DFT results

metathesis reaction CrO2Cl2 + SiH2Cl2 → CrH(O)2Cl + SiHCl3 in the gas phase by ωB97M-V//ωB97X-D3(BJ) (remark: not checked against measurements; a species has a lower, rearranged form) -> enthalpy change of the reaction at 298 K -21.4 kJ/mol, Gibbs free energy change for the reaction at 100 °C and 1 bar -23.8 kJ/mol, Gibbs free energy change for the reaction at 200 °C and 1 bar -24.5 kJ/mol, Gibbs free energy change for the reaction at 300 °C and 1 bar -25.3 kJ/mol, Gibbs free energy change for the reaction at 400 °C and 1 bar -26.0 kJ/mol